Compound; System; Functional; Remark; Result
HfO2/SiO2 on a Si(110) substrate; Si dangling bond (backed by three Si, a centre of the Pb family) near the interface, 0.9 Å into the Si from interface 1, the upper (110) face of Si against SiO2, total charge 0, reaction: Si• + H2 → Si-H + H; r²SCAN + transition-state theory with a kT/h prefactor; "one path at one site in one model; the released atom ends up bonded, not free; the same calculation in HSE06 missed its lab check"; "log10 of the zero-point-corrected forward rate per second (at 125 °C) -2.1; log10 of the zero-point-corrected forward rate per second (at 400 °C) 4.2; log10 of the zero-point-corrected reverse rate per second (at 125 °C) 3.3; log10 of the zero-point-corrected reverse rate per second (at 400 °C) 7.5"
O vacancy near the interface of SiO2-on-Si(001) (structure model 2); 0.3 Å into the amorphous SiO2 from interface 1, total charge 0, reaction: Si-Si + H2O → Si-OH + H-Si; HISS + transition-state theory with a kT/h prefactor; "one path at one site in one model; the bonds that change differ from those named; not checked against measurements"; "log10 of the zero-point-corrected forward rate per second (at 125 °C) 10.2; log10 of the zero-point-corrected forward rate per second (at 400 °C) 11.5; log10 of the zero-point-corrected reverse rate per second (at 125 °C) -15.7; log10 of the zero-point-corrected reverse rate per second (at 400 °C) -3.8"
oxygen vacancy near the a-SiO2/a-InGaZnO4 interface (model 2); 3.4 Å into the amorphous InGaZnO4 from interface 2, total charge +2, reaction: H in the O vacancy + H on a nearby anion → the vacancy + H2; HSE06 + transition-state theory with a kT/h prefactor; "one path at one site in one model; more than one step, with one saddle converged; not checked against measurements"; "log10 of the zero-point-corrected forward rate per second (at 125 °C) -7.9; log10 of the zero-point-corrected forward rate per second (at 400 °C) 0.8"
a C dangling bond (backed by three C, a C on a Si site of the top layer) near the interface of SiO2 on the polar faces of 4H-SiC (model 4); 0.9 Å into the 4H-SiC from interface 1, the Si face, (0001), of 4H-SiC against SiO2, total charge 0, reaction: C• + H2 → C-H + H; r²SCAN + transition-state theory with a kT/h prefactor; "one path at one site in one model; the same calculation in HSE06 missed its lab check"; "log10 of the zero-point-corrected forward rate per second (at 125 °C) 7.1; log10 of the zero-point-corrected forward rate per second (at 400 °C) 9.7"